{"compound": "Ni3VSeS3", "space_group": "R3m, #160", "method": "DFT (r2SCAN)", "shear modulus [GPa]": 25.1, "elastic modulus (E) [GPa]": 64.7, "Poisson's ratio": 0.29, "density ρ [g/cm^3]": 4.52, "B [GPa]": 50.7, "universal anisotropy index A^U": 0.84}